We ran LDA on As2SSe3Sr in P1 (P1 order with 59% unlike pairs) (remark: doubtful: it includes the strain energy of another functional's geometry) and found that its energy relative to the P1 order with 54% unlike pairs is 17.13 meV/atom.
When AsN3O2Si4 in P1 (P1 order with 42% unlike pairs) is calculated with HSE12 (remark: doubtful: it includes the strain energy of another functional's geometry), the energy relative to the P1 order with 54% unlike pairs is -24.12 meV/atom.